[r2SCAN meta-GGA] ZnNi2Ga [Fm-3m]: calculated density = 8.934 g/cm³, average nearest-neighbour interatomic distance = 2.479 angstrom, lattice parameter a = 5.726 angstrom, average distance from the Ni site to its 8 nearest neighbors = 2.479 angstrom
[DFT (PBEsol)] BeCu2BrCl3 [Cm], -0.8% biaxial strain in the (010) plane: lowest zone-center optical phonon frequency (negative if imaginary) = 55.37 cm⁻¹
[DFT-LDA] ordered Sr0.5Ca0.5AuGa [P-3m1]: mean atomic volume = 21.7 Å3/atom
[rev-vdW-DF2] Sr6PbO8 [Fm-3m]: calculated minimum direct energy gap = 1.655 eV